First-principles data

HSE06 run on HfZrO4 (space group Pc), F on O's site next to a vacancy of O, polar orthorhombic phase, Hf and Zr in alternate (001) planes, charge 0, spin 1/2, on the O site with 2 Hf and 1 Zr at a mean 2.11 Å and the O site with 2 Hf and 2 Zr at a mean 2.19 Å, about C1 symmetry, nucleus: Zr with 6 O at 2.07 to 2.25 Å, with the most spin (remark: hardly checked against measurements for such a metal; much of the isotropic part may be the PAW potential's error; the isotropic part is numerically unsure by about 3 MHz; the orbital term is left out, and may be large; the isotropic part lacks core polarization) finished: principal ⁹¹Zr hyperfine value (smallest in size) = 10.0 MHz, principal ⁹¹Zr hyperfine value (middle in size) = 33.7 MHz, principal ⁹¹Zr hyperfine value (largest in size) = 41.4 MHz
r²SCAN + a Boltzmann size-effect model run on Pd3In (space group Pm-3m), (111) top surface, current in that plane and perpendicular to [10-1], single crystal with fully diffuse surfaces (remark: not checked against measurements; its bulk resistivity comes from a calculation that missed its lab check) finished: square-wire resistivity at 295 K (5 nm wide) = 30.0 μΩ cm, square-wire resistivity at 295 K (10 nm wide) = 20.4 μΩ cm, square-wire resistivity at 295 K (20 nm wide) = 15.3 μΩ cm
r²SCAN with semicore states run on amorphous Ga2O3, O atom (bonded to 3 Ga at 1.83 to 1.89 Å), defect-free, quenched sample 4 (remark: such values missed their lab check; a learned potential made the glass) finished: quadrupole coupling C_Q of ¹⁷O = 6.59 MHz
ωB97M-V//r²SCAN+rVV10 run on ZnMe2 adsorbed on amorphous SiO2 with 4.1 OH per nm², coverage 0.69 per nm², intact (remark: the same calculation in r2SCAN+rVV10 missed its lab check; one small patch, and a learned potential made the glass; the surface is metastable, as it has a lower form) finished: adsorption energy (negative if bound) = -0.65 eV
transition-state theory on HSE06-D3(BJ)//r²SCAN+rVV10 run on hydrogen-terminated Si(001)-2×1 surface, reaction GaCH3(g) + H* → GaH(CH3)* (insertion in a surface bond) at a surface Si atom, 2.36 nm² cell (remark: not checked against measurements) finished: log10 of the rate of crossing the barrier in s⁻¹ (from the gas at 1 Torr, per free site, 400 °C) = 1.0, log10 of the rate of crossing the barrier in s⁻¹ (from the gas at 1 Torr, per free site, 600 °C) = 1.3, log10 of the rate of crossing the barrier in s⁻¹ (from the gas at 1 Torr, per free site, 800 °C) = 1.6, log10 of the rate of crossing the barrier in s⁻¹ (from the gas at 1 Torr, per free site, 1000 °C) = 1.8, log10 of the rate constant of crossing the barrier in s⁻¹ (from the adsorbed state, 400 °C) = 5.1, log10 of the rate constant of crossing the barrier in s⁻¹ (from the adsorbed state, 600 °C) = 6.6
RPBE//r²SCAN+rVV10 run on W(110) with 8.0 F per nm² on its terrace, etch step *WOF + *F → WOF2(g) (the W is an adatom, and takes F from the terrace), 1.13 nm² cell (remark: not checked against measurements; a structure isn't fully relaxed; its electronic state is in doubt; other bonds change too; the open-shell product is less sure) finished: reaction energy (to the separated products) = 2.71 eV, desorption energy of the gaseous product (from its lowest adsorbed form found) = 2.61 eV
r²SCAN+rVV10 on r²SCAN geometries run on an extra Al atom in amorphous SiOₓ with x = 1.5, charge +3, Fermi level at mid-gap, mean over cells' lowest sites (remark: not checked against measurements; the glass is a bond-switching model) finished: solution energy (against bulk Al) = 5.53 eV, solution energy (against a free Al atom) = 1.79 eV
HSE06 ΔSCF on r²SCAN+rVV10 geometries run on hydroxylated (0001) surface of α-Al2O3 with a bridging OH density of 15.3 nm⁻², F atom (in C5HF6O2, which has no bond to the surface; bonded to C; one of 6 alike) of reacted hexafluoroacetylacetone (enol) (split into C5HF6O2 (with no bond to the surface) and H (on O)), coverage 0.73 per nm² (remark: not checked against measurements; other products may be lower) finished: core-level F 1s binding-energy shift (relative to F bonded to C in gaseous Hhfac, 1.35 Å from its heavy neighbour) = -1.93 eV
r²SCAN+rVV10 run on shorted MIM capacitor with a wurtzite GaN(0001) dielectric and Ni(111) electrodes, 8 cation planes thick, fcc Ni strained to fit the film, abrupt single-domain model, at the interface that the polarization points toward (remark: not checked against measurements; the film reconstructed here) finished: areal density of contacts from the film's Ga to the electrode's Ni = 31.4 per nm², shortest length of contacts from the film's Ga to the electrode's Ni = 2.37 Å, mean length of contacts from the film's Ga to the electrode's Ni = 2.66 Å
scalar-relativistic Hartree-Fock run on an isolated pair of neutral O and As atoms, lowest electronic state found, relative to the separate atoms (remark: not checked against measurements) finished: interaction energy (1 Å apart) = 36.72 eV, interaction energy (1.1 Å apart) = 18.97 eV, interaction energy (1.2 Å apart) = 8.740 eV, interaction energy (1.3 Å apart) = 3.111 eV, interaction energy (1.4 Å apart) = 0.264 eV
r2SCAN run on antipolar Pbca-ZrO2 with 9.38% of the host cations replaced by cobalt and 4.69% of the oxygen sites left vacant to compensate, stress-free, one quasi-random Zr29Co3O61 cell (remark: not checked against measurements) finished: shortest edge of the pseudocubic cell = 5.060 Å, middle edge of the pseudocubic cell = 5.115 Å, longest edge of the pseudocubic cell = 5.214 Å
rev-vdW-DF2 run on elementary step HCOOH* + Cl* → HCOO* + HCl* on Ir(111) (remark: not checked against measurements) finished: reaction energy (each species adsorbed separately) = 0.55 eV
scalar-relativistic r²SCAN run on isolated system of one neutral nitrogen atom and one neutral tin atom, lowest electronic state found, spin-unrestricted finished: net number of unpaired spins (1.6 Å apart) = 1, net number of unpaired spins (1.8 Å apart) = 1
r²SCAN+rVV10 run on supported Co_2 cluster on 1L HfS2 (1T polytype), lowest flat-lying form finished: shortest Co-Co distance within the cluster = 2.37 Å, shortest distance to a surface S atom = 2.12 Å, net Bader charge on the cluster = 0.66 e, net Hirshfeld spin moment on the cluster = 2.2 μB, adhesion energy against the free cluster frozen in this shape (positive if bound) = 4.75 eV
r2SCAN run on amorphous InGaZnO_x (In/Ga/Zn molar ratio 10/1/1), O atom (bonded to 3 In and 1 Ga; to 3 In without the defect; 3.56 Å from the defect) at interstitial H (charge -1; as a hydroxyl; nearest metals In at 2.4 Å, In at 2.5 Å, In at 2.6 Å, In at 2.7 Å and In at 2.9 Å) (remark: not checked against measurements; a learned potential made the glass; the structure isn't a minimum in HSE06; it may ionize in a larger cell; metals trap two of the electrons, and in HSE06 such forms are almost never as stable as charge +1; includes a lasting rearrangement of the glass; without the cell's charged background, about 0.2 eV higher per unit of positive charge; with the core hole its sign may differ) finished: initial-state O 1s binding-energy shift (relative to its element's mean in the defect-free film) = 0.04 eV, initial-state O 1s binding-energy shift (relative to the same atom without the defect) = 0.08 eV
r²SCAN+rVV10 with HSE06 band edges run on alpha-SnO (space group P4/nmm), interstitial Cr, in the growth that favours it most, with chemical potentials relative to the elements of -1.87 eV for Cr (remark: an unsure finite-size correction; a lower state may be missing; not checked against measurements) finished: formation energy with Fermi level at valence band top (charge +1) = 3.27 eV, formation energy with Fermi level at valence band top (charge 0) = 3.54 eV, formation energy with Fermi level at valence band top (charge -1) = 4.23 eV, formation energy with Fermi level in mid gap = 3.41 eV
r²SCAN-D4/SMD//B3LYP-D4 with no outer waters and a literature proton hydration energy run on [Au(NH3)3(H2O)]³⁺(aq) ⇌ [Au(NH3)3(OH)]²⁺(aq) + H⁺(aq) (remark: the same calculation in ωB97M-V/SMD missed its lab check; the method's mean absolute error on like measurements is 4.0 log units) finished: pKa at 25 °C = -10.8
scalar-relativistic CCSD(T) run on isolated system of one neutral tin atom and one neutral lutetium atom, lowest electronic state found, relative to the separate atoms (remark: not checked against measurements) finished: interaction energy (1.8 Å apart) = 9.797 eV, interaction energy (2 Å apart) = 3.718 eV, interaction energy (2.2 Å apart) = 0.484 eV, interaction energy (2.4 Å apart) = -1.112 eV, interaction energy (2.6 Å apart) = -1.931 eV
PBE0-D3(BJ)//ωB97X-D3(BJ) run on the gas-phase ion-pair formation e⁻ + GeBr2 → GeBr⁺ + Br⁻ + e⁻ (remark: not checked against measurements) finished: thermochemical threshold energy at 0 K = 7.54 eV
r2SCAN run on Al3Ir (space group P63/mmc), Al vacancy (remark: not checked against measurements; the crystal distorts easily, so it may depend on the cell) finished: migration volume (in the basal plane) = 0.0 Å³, Vineyard attempt frequency (in the basal plane) = 1.2 THz, magnitude of the saddle's imaginary frequency (in the basal plane) = 1.6 THz
r2SCAN run on amorphous InGaZnO_x (In/Ga/Zn molar ratio 1/3/6), In atom (bonded to 5 O; 3.66 Å from the defect) at an O vacancy (charge 0; the missing O was bonded to 1 In, 1 Ga and 1 Zn; nearest metals Ga at 1.7 Å, In at 1.8 Å, Zn at 2.5 Å, Zn at 3.3 Å and Zn at 3.5 Å) (remark: such values missed their lab check, which had only other elements; a learned potential made the glass) finished: quadrupole coupling C_Q of ¹¹⁵In = 217 MHz, field-gradient asymmetry η = 0.32
r²SCAN+rVV10 run on P4mm PbTiO3(001) ferroelectric capacitor with SrO-terminated SrRuO3(001) top and bottom electrodes in short circuit, 17 cation planes thick, ending in TiO2, at -1% biaxial strain, cubic perovskite SrRuO3 strained to fit the film, abrupt single-domain model (remark: not checked against measurements; carriers spilled into the film in r2SCAN+rVV10, so barriers and fields reflect a pinned band edge, not the interface) finished: out-of-plane polarization in the film's middle as a share of the bulk's = 55 %
a collision-limit estimate on PBE0-D3(BJ) run on gas-phase reaction CHCl3 → CHCl2 + Cl (remark: not checked against measurements) finished: log10 of an upper bound on the high-pressure rate constant in s⁻¹ (200 °C) = -15.7, log10 of an upper bound on the high-pressure rate constant in s⁻¹ (300 °C) = -9.9, log10 of an upper bound on the high-pressure rate constant in s⁻¹ (400 °C) = -5.8
r2SCAN run on YAl3N4 (space group Cm), W on Al's site, an ordered alloy, on the 2a site with 4 N neighbours at a mean 1.96 Å (remark: the spin is unsure) finished: unpaired electrons (charge +3) = 0.0, unpaired electrons (charge +2) = 1, unpaired electrons (charge 0) = 1, unpaired electrons (charge -1) = 2, local moment on the W atom (charge +2, in its PAW sphere) = 0.43 μB, local moment on the W atom (charge 0, in its PAW sphere) = 0.66 μB
rev-vdW-DF2 run on Si2* on Al-terminated RuAl(100) finished: shortest bond from adsorbate Si to surface Al = 2.56 Å, shortest bond from adsorbate Si to surface Ru = 2.90 Å, Si-Si bond length within the adsorbate = 2.56 Å
HSE06 on r²SCAN+rVV10 geometries run on polar orthorhombic Hf0.5Zr0.5O2 (space group Pca2_1) with 12.5% of the cations replaced by La and 12.5% by Nb, stress-free, one quasi-random Hf12Zr12La4Nb4O64 cell, uniform polarization reversal with the polar and spacer layers swapping roles (remark: not checked against measurements) finished: switching barrier = 7.4 meV per formula unit
RPBE ΔSCF on r²SCAN+rVV10 geometries run on clean TiN(100) surface, Cl atom (bonded to Ti of the surface) of reacted SiCl4 (split into Cl3Si (on Ti) and Cl (on Ti)), coverage 0.86 per nm² (remark: not checked against measurements; other products may be lower) finished: core-level Cl 2p3/2 binding-energy shift (relative to Cl bonded to Si in gaseous SiCl4, after adding the adsorbate-free surface's work function) = -6.04 eV
PBEsol (partly with r²SCAN force constants) + T-matrix and Boltzmann transport run on B1 MgO, C_O center, charge +4, C relaxed off the site, like an interstitial beside a vacancy, no free-carrier scattering, 1e20 defects/cm³ (remark: the same calculation in r2SCAN missed its lab check on dopants that give free carriers; the defect's scattering is probably a little low) finished: mean phonon-defect scattering rate from the force-constant change alone (2 THz) = 15 ns⁻¹, mean phonon-defect scattering rate from the force-constant change alone (3 THz) = 65 ns⁻¹, mean phonon-defect scattering rate from the force-constant change alone (4 THz) = 290 ns⁻¹, mean phonon-defect scattering rate from the force-constant change alone (6 THz) = 260 ns⁻¹, mean phonon-defect scattering rate from the force-constant change alone (8 THz) = 310 ns⁻¹, mean phonon-defect scattering rate from the force-constant change alone (12 THz) = 350 ns⁻¹
RPBE//rev-vdW-DF2 run on Ru(cyclo[CCHCHCHCH])Cp adsorbed on Ru(0001) (remark: the same calculation in rev-vdW-DF2 missed its lab check) finished: formation energy (against Ru(s), CH4(g) and H2(g)) = 12.24 eV
r2SCAN run on Al interstitial in amorphous SiOCN with an H content of 11%, Fermi level at mid-gap (remark: not checked against measurements; the glass is a bond-switching model) finished: most stable charge state = 1 e
LAK + Boltzmann transport with a constant mean free path run on La2Cu2In (space group P4/mbm), r2SCAN structure (remark: not checked against measurements) finished: transverse orbital magnetoresistance Δρ/ρ (averaged over three axes, with field times mean free path at 100 T nm) = 3.1 %, transverse orbital magnetoresistance Δρ/ρ (averaged over three axes, with field times mean free path at 1000 T nm) = 56 %, longitudinal orbital magnetoresistance Δρ/ρ (averaged over three axes, with field times mean free path at 100 T nm) = 1.3 %, longitudinal orbital magnetoresistance Δρ/ρ (averaged over three axes, with field times mean free path at 1000 T nm) = 25 %
r²SCAN+rVV10 run on silicon-doped HfO2 in the polar Pca2_1 phase, Si on 6.25% of cation sites, clamped to the polar phase's (001) plane at 0% biaxial strain, in its own lowest orientation, one quasi-random Hf30Si2O64 cell finished: volume per cation site = 32.96 Å³, mean in-plane stress (positive if tensile) = 0.1 GPa